When an O atom (bonded to 2 Ga and 1 Zn; 3.85 Å from the defect) at interstitial H (charge +1; as a hydroxyl; nearest metals Ga at 2.4 Å, In at 2.6 Å, Zn at 2.7 Å, Ga at 2.9 Å and Zn at 3.4 Å) in a-InGaZnO4 (low density, 5.24 g/cc) is calculated with DFT (r2SCAN) (remark: such values missed their lab check; a learned potential made the glass), the ¹⁷O QCC (C_Q) is 5.48 MHz and the η (EFG) is 0.65.